DFT results

With BEEF-vdW, we obtain for Co4Fe4PdPt3Ni4 (C2/m) a magnetic moment per atom of 1.39 μ_B/atom.
Calculations on a neutral antimony vacancy (VSb) (5-fold site) in Ti2ZnSb3 (P-4m2) (24-atom cell) with HSE06 yield a DOS near E_F (about ±0.4 eV) of 0.516 states/eV per atom.
Calculations on the InTeS2(10-10) surface (R-3m) (6.5 Å film) with PBEsol yield a work function φ of 5.07 eV.
With rVV10, we obtain for a sheet of HfP2O6F2 (P-3m1) (2 layers) a theoretical lowest direct band-gap energy E_dir of 4.765 eV.
Calculations on Fe8Ir (C2/m) with r2SCAN yield a magnetic moment per atom of 2.43 μ_B/atom.
With LDA, we obtain for neutral interstitial carbon (C(i)) in La3N2S (P-3m1) (24-atom cell) a DOS near E_F (about ±0.4 eV) of 0.192 states/eV per atom.
Calculations on a palladium-for-platinum substitution (PdPt) (next to 4 Pt and 8 W) in WPt (Amm2) (1 in 18) with HSE06 yield a DOS near E_F (about ±0.4 eV) of 0.412 states/eV per atom.
With HSE06, we obtain for a germanium-for-antimony substitution (GeSb) in Sc4BiSb2 (I-42d) (1 in 8) a DOS near E_F (about ±0.4 eV) of 0.811 states/eV per atom.
Calculations on the Au5Cu(1 0 0) surface (Cmmm) (9.8 Å film) with HSE12s (remark: doubtful: it includes the strain energy of another functional's geometry) yield a surface energy γ of 1.03 J m-2.
With MACE-MPA-0 (machine-learned potential), we obtain for the Pd2B(0 1 0) surface (Pnnm) (10.2 Å film) a surface energy γ of 1.59 J m-2.
Calculations on the FeCo3Ni2(11-20) surface (P3m1) (7.4 Å film) with HISS yield a theoretical bandgap of 0.00 eV.
With PBEsol, we obtain for a neutral Mg vacancy in MgAg3Ga3 (R-3) (28-atom cell, from the pure elements) a formation energy E_f of 0.97 eV.
Calculations on a two-dimensional (2D) nanosheet of Ti2PdS6 (P-1) (3 layers) with rev-vdW-DF2 yield a conduction band minimum below the vacuum level of 5.50 eV.
Calculations on the (110) surface of Fe2Si (P4/mmm) (7.8 Å film) with PBEsol yield an average nearest-neighbour interatomic distance of 2.357 Å, a separation of the film's two opposite outermost atomic planes of 6.083 Å and a shortest interatomic contact of 2.341 Å.
Calculations on Na2C2PN (Pmm2) with HSE06 yield a theoretical bandgap of 3.67 eV.
With PBEsol, we obtain for the YScTe3(0 1 0) surface (P21/m) (4.2 Å film) a conduction band minimum below the vacuum level of 4.13 eV.
Calculations on a silicon-for-arsenic substitution (SiAs) in AsP (P21/m) (1 in 16) with rVV10 yield an a of 4.389 Å, a lattice parameter b of 3.494 Å, a c-axis length of 6.086 Å, an average of the 3 shortest interatomic distances from the doping site of 2.422 Å and a relative change in mean atomic volume of -1.242 %.
Calculations on a sulfur-for-oxygen substitution (SO) (4-fold site) in SrPuO4 (R-3m) (1 in 16) with MACE-MPA-0 (machine-learned potential) yield a ΔE_sub of 4.25 eV.
Calculations on Sb2TeSe4 (C2/m) with rev-vdW-DF2 (remark: doubtful) yield a V/N of 31.9 Å3/atom.
Calculations on a gallium-for-silicon substitution (GaSi) in distrontium silicate (Fddd) (1 in 6) with r2SCAN yield a ΔE_sub of 6.23 eV.
With r2SCAN, we obtain for a two-dimensional (2D) nanosheet of Nb2Mo3Se10 a DOS near E_F (about ±0.4 eV) of 0.336 states/eV per atom.
Calculations on InGa5TeSe5 (Cm) with MACE-MPA-0 (machine-learned potential) (remark: doubtful: it includes the strain energy of another functional's geometry) yield an enthalpy of formation of -0.54 eV per atom.
With PBEsol, we obtain for the (100) surface of In2GaTe3 (I4/mmm) (8.6 Å film) a surface energy γ of 0.30 J m-2.
With PBEsol, we obtain for SnGe8C (Cm) a longitudinal wave speed c_L in a polycrystal of 4.960 km s⁻¹, an aggregate shear-wave velocity V_S of 2.928 km s⁻¹ and an elastic-constant Debye temperature T_D of 348.5 K.